Computed values

Within optB88-vdW//r²SCAN+rVV10, the reaction Si3H8 → SiH(SiH3)2* + H* on clean Si(100)-p(2×2) with buckled dimers (slab cell with a surface area of 1.18 nm²) (remark: r2SCAN+rVV10 missed its lab check on barriers; a lower path may exist; an unconfirmed saddle; the saddle may be that of another motion) is found to have an activation barrier (from the adsorbed state) of 0.16 eV and a transition-state energy (relative to the separated reactants) of -0.73 eV.
Within HSE06-D3(BJ)//r²SCAN+rVV10, the reaction C2H2N3* + H2O → triazole + OH* at a full inhibitor layer of 1,2,4-triazole (bound by triazole + OH* → C2H2N3* + H2O; 3.4 per nm²) on amorphous SiO₂ with 4.1 OH/nm² (slab cell with a surface area of 1.45 nm²) (remark: r2SCAN+rVV10 missed its lab check on layers' densities and losses; one patch of a glass that a learned potential made; the slab has a lower form) is found to have an activation barrier (from the adsorbed state) of 0.32 eV, a transition-state energy (relative to the separated reactants) of -0.26 eV, a reaction energy (from the separated reactants to the adsorbed products) of -1.00 eV, a reaction energy (from the separated reactants to the separated products) of -0.33 eV and a desorption energy of the gaseous product of 0.67 eV.
Within optB88-vdW//r²SCAN+rVV10, the reaction F* + aniline → NHPh* + HF on amorphous Si₃N₄ with F and NH surface densities of 4.3 and 4.3 nm⁻², respectively (slab cell with a surface area of 1.16 nm²) (remark: r2SCAN+rVV10 missed its lab check on barriers; its edge-sharing tetrahedra may be unusually reactive; one patch of a glass that a learned potential made; the slab has a lower form) is found to have an activation barrier (from the adsorbed state) of 1.48 eV and a transition-state energy (relative to the separated reactants) of 0.50 eV.
Within RPBE//r²SCAN+rVV10, the reaction GeCl4(g) → GeCl3* + Cl* (dissociative adsorption; GeCl3 goes to the Si atom and Cl to the Ge atom) at neighbouring atoms of two dimers in one row (bare Si and bare Ge) on otherwise H-covered Si(001)-2×1 (2.36 nm² cell) (remark: r2SCAN+rVV10 missed its lab check on barriers; a lower path may exist) is found to have an activation barrier (from the adsorbed state) of 0.42 eV, a transition-state energy (relative to the separated reactants) of 0.64 eV, a reverse barrier of 2.52 eV and an overall barrier (largest rise from any state to a later one) of 0.64 eV.
The reaction SiMe3(NMe2) → SiMe3* + NMe2* (dissociative adsorption) on W(110), with half a layer of O in threefold hollows (2×1) (1.13 nm² cell) was studied in rev-vdW-DF2//r²SCAN+rVV10 (remark: r2SCAN+rVV10 missed its lab check on barriers), where its activation barrier (from the adsorbed state) equals 0.66 eV, its transition-state energy (relative to the separated reactants) equals -0.01 eV, its reverse barrier equals 1.26 eV and its overall barrier (largest rise from any state to a later one) equals 0.66 eV.
Within RPBE//r²SCAN+rVV10, the reaction PhCOOH → C7H5O2* + H* (by C-H scission; PhCOOH = benzoic acid) on clean Ru(0001) (slab cell with a surface area of 1.01 nm²) (remark: r2SCAN+rVV10 missed its lab check on barriers) is found to have an activation barrier (from the adsorbed state) of 0.89 eV and a transition-state energy (relative to the separated reactants) of 0.51 eV.
The reaction GeH4(g) + Cl* → H* + GeH3Cl(g) (exchange with a surface group; the two bonds swap partners) at a surface Ge atom on Cl-covered Ge(110) (lateral cell area of 1.36 nm²) was studied in RPBE//r²SCAN+rVV10 (remark: not checked against measurements; includes the strain of a crowded layer), where its activation barrier (from the adsorbed state) equals 2.33 eV, its transition-state energy (relative to the separated reactants) equals 2.39 eV and its reverse barrier (from the adsorbed products) equals 0.75 eV.